Simulation summary

DFT (r2SCAN) run on orthorhombic CaSiO₃ (Pbca) (remark: with a line 89% as strong at 1048 cm⁻¹) finished: ν of the strongest IR band within 770–1250 cm⁻¹ = 962 cm⁻¹
DFT (r2SCAN) run on monoclinic ZrSi₂O₆ (C2/c) (remark: with a line 89% as strong at 994 cm⁻¹) finished: ν of the strongest IR band within 770–1250 cm⁻¹ = 824 cm⁻¹